Simulation summary

* Ba3NiIr (R3m): r2SCAN+rVV10 atomic volume 39 Å³/atom
* tetragonal zirconium silicon selenide (P4/nmm): r2SCAN, for its lowest face E$_{surf}$ 0.15 J m-2, workfunction ϕ 4.85 eV